Computed values

NbPtRu2 (space group C2/m) | MACE-MPA-0 (machine-learned potential) | volume 15.2 Å³ per atom
Cs2TeBr4I2 (space group I4/mmm) | SOGGA11 | volume 56.7 Å³ per atom
BGaNP (space group P3m1), at 2 GPa | vdW-DF-cx | volume 11.7 Å³ per atom
BaGa3Pd (space group I4mm) | LAK | volume 23.3 Å³ per atom
MgOSr3 (space group Pm-3m) | GGA-PBEsol | volume 28.7 Å³ per atom
ordered Mg0.5Cd0.5SiAs2 (space group I-4) | GGA-PBEsol | volume 23.6 Å³ per atom
In2GaAlAs3P (space group Cm), -1% biaxial strain in the (001) plane | r2SCAN+SOC | volume 24.5 Å³ per atom
AlMoW (space group Cmcm) | PET-OMat-S (machine-learned potential) | volume 15.7 Å³ per atom